Computed values

| Crystal | Space group | Method | Hyperbolic spectral bandwidth Δ(ħω) [eV] | Absorptive part ε_2 of the interband dielectric function averaged from 800 to 2500 nm |
|---|---|---|---|---|
| Cu9Ga2Al | P4/mmm | r2SCAN meta-GGA | 0.00 | 9.5 |
| Sr3Rh2Pd2Sb4 | P-3m1 | r2SCAN+rVV10 | 0.22 | 18 |
| Ag6InSb | P-6m2 | r2SCAN meta-GGA | 0.00 | 50 |
| Mg6ZnBi | Amm2 | r2SCAN meta-GGA | 0.00 | 78 |
| Sc3Se4 | R-3m | r2SCAN+rVV10 | 0.34 | 6.3 |
| Cu7Si2 | P-3m1 | r2SCAN meta-GGA | 0.00 | 13 |
| YPtZn3 | P2_1/m | r2SCAN meta-GGA | 0.00 | 44 |
| Ca2AuN | Cmcm | r2SCAN meta-GGA | 0.66 | 4.3 |